Calculated properties

clean C54-type TiSi2(001) in comparison with amorphous HfO2 at a surface OH concentration of 6.7 per nm², initial uptake of tetrakis(dimethylamido)hafnium after the inhibitor bis(dimethylamino)dimethylsilane (100 Pa; a full layer wherever it stays), precursor pressure at the surface 10 Pa; transition-state theory on optB88-vdW//r2SCAN+rVV10 (no better than guessing on published processes) (remark: r2SCAN+rVV10 missed its lab check on sticking probabilities; first steps on ideal surfaces, not a film's selectivity; one patch of a glass that a learned potential made; the limits are for a further step that takes 1 s or no time; the slab has a lower form; this approach missed its lab check on selectivity; uptake on HfO2 is rough; uptake on TiSi2(001) may be too high); lower limit of log10 of the uptake rate on TiSi2(001) over that on HfO2 at 150 °C: -12.9; lower limit of log10 of the uptake rate on TiSi2(001) over that on HfO2 at 250 °C: 7.9; lower limit of log10 of the uptake rate on TiSi2(001) over that on HfO2 at 350 °C: 8.4; upper bound on log10(r_TiSi2(001)/r_HfO2) at 150 °C: -6.0; upper bound on log10(r_TiSi2(001)/r_HfO2) at 250 °C: 13.6; upper bound on log10(r_TiSi2(001)/r_HfO2) at 350 °C: 13.3